{"compound": "MgBeGe2As4", "space_group": "I-4, tetragonal", "method": "G₀W₀@r²SCAN (with r²SCAN's spin-orbit coupling added)", "theoretical direct bandgap E_g,dir (G0W0 with SOC) [eV]": 1.63, "theoretical E_g,dir − E_g (G0W0+SOC) [eV]": 0.19}
{"compound": "BaLu2O4", "space_group": "Pnma, orthorhombic", "method": "G₀W₀@r²SCAN (with r²SCAN's spin-orbit coupling added)", "theoretical direct bandgap E_g,dir (G0W0 with SOC) [eV]": 5.27, "theoretical E_g,dir − E_g (G0W0+SOC) [eV]": 0.00}
{"compound": "Zn3WN4", "space_group": "Pmn21, orthorhombic", "method": "G₀W₀@r²SCAN (with r²SCAN's spin-orbit coupling added)", "theoretical direct bandgap E_g,dir (G0W0 with SOC) [eV]": 4.02, "theoretical E_g,dir − E_g (G0W0+SOC) [eV]": 0.24}
{"compound": "CaSiTeO6", "space_group": "P312, trigonal", "method": "G₀W₀@r²SCAN (with r²SCAN's spin-orbit coupling added)", "theoretical direct bandgap E_g,dir (G0W0 with SOC) [eV]": 6.90, "theoretical E_g,dir − E_g (G0W0+SOC) [eV]": 0.29}